DFT results

A (110)-oriented surface of orthorhombic GaVO$_{4}$ (space group Cmcm) (13.8 Å thick film) was studied in SOGGA (remark: doubtful: it includes the strain energy of another functional's geometry), where its surface energy per unit area equals 2.08 J m⁻².
Within LDA, a (11-20)-oriented surface of hexagonal ScTiSnN (space group P6$_{3}$mc) (7.9 Å thick film) (remark: doubtful: it includes the strain energy of another functional's geometry) is found to have a surface energy per unit area of 1.84 J m⁻².
Within PBEsol, a (110)-oriented surface of L21 ZrCo$_{2}$Al (8.5 Å thick film) is found to have a surface energy per unit area of 2.10 J m⁻².
A (010)-oriented surface of orthorhombic NiTi (space group Pnma) (6.1 Å thick film) was studied in PET-OMat-S (machine-learned potential), where its surface energy per unit area equals 2.13 J m⁻².
The (100) surface of TaVSi (space group P4/nmm) (15.8 Å film) was studied in PBEsol, where its surface energy per unit area equals 3.05 J m⁻².
The (110) surface of PdAuSn (space group I4mm) (7.5 Å film) was studied in r2SCAN+SOC (remark: doubtful: it includes the strain energy of another functional's geometry), where its surface energy per unit area equals 0.60 J m⁻².
Within HSEsol, the (100) surface of LaAg2Al2 (space group P4/nmm) (6.6 Å film) (remark: doubtful: it includes the strain energy of another functional's geometry) is found to have a surface energy per unit area of 1.29 J m⁻².
A (100)-oriented surface of orthorhombic HfNiSi$_{3}$ (space group Cmmm) (5.8 Å thick film) was studied in PBEsol, where its surface energy per unit area equals 1.70 J m⁻².
A (100)-oriented surface of tetragonal BaGaAl (space group P4/nmm) (4.4 Å thick film) was studied in r2SCAN, where its surface energy per unit area equals 0.71 J m⁻².
A (110)-oriented surface of orthorhombic GaAl$_{2}$P$_{3}$ (space group C222$_{1}$) (5.2 Å thick film) was studied in MACE-MPA-0+D3(BJ) (machine-learned potential), where its surface energy per unit area equals 1.22 J m⁻².
A (11-20)-oriented surface of rhombohedral Hf$_{4}$C$_{3}$ (space group R-3m) (6.5 Å thick film) was studied in MACE-MPA-0 (machine-learned potential), where its surface energy per unit area equals 2.59 J m⁻².
Within r2SCAN+rVV10, a (11-20)-oriented surface of hexagonal CaNiSi$_{2}$ (space group P6$_{3}$/mmc) (9.6 Å thick film) is found to have a surface energy per unit area of 1.33 J m⁻².
Within PBEsol, a (010)-oriented surface of orthorhombic CaIrGaSn (space group Cmc2$_{1}$) (10.5 Å thick film) is found to have a surface energy per unit area of 0.83 J m⁻².
Within PET-OMat-S (machine-learned potential), a (110)-oriented surface of tetragonal AuO (space group I4$_{1}$/a) (9.6 Å thick film) is found to have a surface energy per unit area of 0.58 J m⁻².
A (001)-oriented surface of orthorhombic Co$_{5}$Ga$_{6}$ (space group Immm) (12.0 Å thick film) was studied in r2SCAN, where its surface energy per unit area equals 1.55 J m⁻².
Within r2SCAN, a (100)-oriented surface of tetragonal V$_{5}$W$_{2}$Cr (space group I4/mmm) (4.2 Å thick film) is found to have a surface energy per unit area of 3.01 J m⁻².
Within PBEsol, a (0001)-oriented surface of rhombohedral Ta$_{3}$W (space group R-3m) (5.6 Å thick film) is found to have a surface energy per unit area of 3.21 J m⁻².
A (110)-oriented surface of orthorhombic Nb$_{2}$Sn$_{3}$ (space group Cmce) (11.2 Å thick film) was studied in HSE06 (remark: doubtful: it includes the strain energy of another functional's geometry), where its surface energy per unit area equals 1.08 J m⁻².
A (110)-oriented surface of tetragonal Ta$_{2}$VW$_{3}$ (space group P4/mmm) (8.9 Å thick film) was studied in r2SCAN, where its surface energy per unit area equals 3.02 J m⁻².
Within HSE06, a (100)-oriented surface of orthorhombic TaNbNi (space group Fddd) (7.5 Å thick film) (remark: doubtful: it includes the strain energy of another functional's geometry) is found to have a surface energy per unit area of 2.59 J m⁻².
A (10-10)-oriented surface of hexagonal Sc$_{3}$PdAl$_{3}$Si$_{2}$ (space group P-62m) (22.8 Å thick film) was studied in r2SCAN, where its surface energy per unit area equals 1.42 J m⁻².
Within LDA, the (100) surface of Ti4Fe (space group I4/m) (10.6 Å film) (remark: doubtful: it includes the strain energy of another functional's geometry) is found to have a surface energy per unit area of 2.46 J m⁻².
A (100)-oriented surface of monoclinic Au$_{4}$Ag$_{5}$In (space group C2/m) (7.2 Å thick film) was studied in r2SCAN+D3(BJ)-ATM, where its surface energy per unit area equals 1.27 J m⁻².
A (110)-oriented surface of tetragonal Sc$_{5}$FeZn$_{4}$ (space group P4/mmm) (9.1 Å thick film) was studied in PBEsol, where its surface energy per unit area equals 1.53 J m⁻².